DFT results

compound & space group & method & result \\
\hline
Li3Rh2IrO6 & C2/m & r2SCAN & mean electron mass 1.80 electron masses \\
NaNpO4 & Cmmm & r2SCAN shifted to the HSE06 gap + SOC & computed onset above band gap 0.07 eV; onset of direct absorption at 10 per μm 2.97 eV; direct absorption at 589 nm 0.00 per μm; efficiency of an ideal solar cell 0.5 μm thick by direct absorption 11.9 % \\
(C2H6OS)(CH2Cl2) & P-1 & r2SCAN+rVV10 & mean Bader charge (C) -0.08 e; mean Bader charge (H) 0.10 e; mean Bader charge (O) -1.35 e; mean Bader charge (S) 1.32 e; mean Bader charge (Cl) -0.26 e \\
CsRb2LaI6 & R3 & r2SCAN+rVV10 & band centre from the valence band top (filled shells, La 4f) -0.39 eV; electrons per atom (filled shells, I 5p) 5.6; band centre from the valence band top (filled shells, I 5p) -0.68 eV \\
ZnNiGaO4 & C2/c & r2SCAN+U & electrons per atom (filled shells, Zn 3d) 9.9; band centre from the valence band top (filled shells, Zn 3d) -4.93 eV; electrons per atom (filled shells, Ni 3d) 8.1; band centre from the valence band top (filled shells, Ni 3d) -3.54 eV; electrons per atom (filled shells, Ga 4s) 0.5; band centre from the valence band top (filled shells, Ga 4s) -6.27 eV \\
Na3TmBi2Se6 & C2/m & r2SCAN+rVV10 & hole mass (at 4° from a) 0.28 m_e; hole mass (along b) 0.81 m_e; hole mass (at 4° from the normal to the ab plane) 1.5 m_e \\
SrRhP & P2_1/c & r2SCAN & volume 21.6 Å³ per atom \\
Tl2AgSn3S8 & R3m & r2SCAN+rVV10 & volume 27.1 Å³ per atom \\